{"formula": "G-type Ce2Si2O7", "xc": "DFT (r2SCAN)", "density ρ [g/cm3]": 4.80, "energy relative to competing phases [meV per atom]": 6, "E_coh per atom [eV per atom]": 6.82, "experiment": "density 4.81 g/cm³ (type G (pseudo-orthorhombic, P21/n), powder, 293 K, pycnometer)"}